Computed values

According to rev-vdW-DF2, CrTe2 (C2/m) has a mean bond length between the Cr site and its 6 nearest neighbours of 2.684 angstrom.